tetragonal Cu5InSi (space group No. 123)
functional: DFT-r2SCAN
CIE 1976 lightness: 80
CIELAB a*: 14
b*: 6
CIELAB chroma C*: 15

orthorhombic In9Mg3Pd2 (space group No. 71)
functional: DFT-r2SCAN
absorption cross section per unit volume of a small sphere in water from 400 to 700 nm: 10 μm²/μm³
absorption cross section per unit volume of a small sphere in water from 700 to 1350 nm: 2.8 μm²/μm³

orthorhombic Ag2Ca (space group No. 63)
functional: DFT-r2SCAN
CIE 1976 lightness: 90
CIELAB a*: -1
b*: 4
CIELAB chroma C*: 4

rhombohedral Ni3Sc2Si (space group No. 166)
functional: DFT-r2SCAN
bulk modulus B: 157 GPa

tetragonal Br2Cs2F4Ir (space group No. 139)
functional: r2SCAN+rVV10
VB effective density of states at 300 K: 1.2e+20 cm⁻³
energy offset ΔE to the next same-spin valence band: 0.00 eV
E_VBM − E_VBM(opposite spin): 0.19 eV

CsRbMoSeS2 (space group C2/m)
functional: r2SCAN+rVV10
effective electron mass at 12° to the a direction: 1.9 m_0
effective electron mass at 12° to the ab-plane normal: 6.0 m_0
electron effective mass along b: 6.5 m_0

orthorhombic Cl2S (space group No. 19)
functional: r2SCAN+rVV10
average atomic basin volume of sulfur from Bader analysis: 21.3 Å3
average atomic basin volume of chlorine from Bader analysis: 27.1 Å3

Ba2MnS3 (space group Cmcm)
functional: DFT-r2SCAN
avg. spin mag. moment per Mn (own + induced): 4.91 μ_B

orthorhombic LaMg4Pt2Sr (space group No. 38)
functional: DFT-r2SCAN
elastic stiffness C44: 26.6 GPa
elastic stiffness C55: 26.4 GPa
elastic stiffness C66: 42.4 GPa

HoMoO4Br (space group P-1)
functional: DFT-r2SCAN
⟨q_Bader⟩(Ho): 2.25 e
⟨q_Bader⟩(Mo): 2.77 e
⟨q_Bader⟩(O): -1.08 e
⟨q_Bader⟩(Br): -0.70 e

tetragonal Cl12Rb4RhSb (space group No. 123)
functional: r2SCAN+rVV10
in-plane electron effective mass m*_ab: 0.94 m_0
electron effective mass along c: 1.6 m_0

CaY2Au3In3 (space group Amm2)
functional: DFT-r2SCAN
nearest-neighbour Au–In distance: 2.82 Å
nearest-neighbour Y–Au distance: 3.06 Å
nearest-neighbour Ca–Au distance: 3.12 Å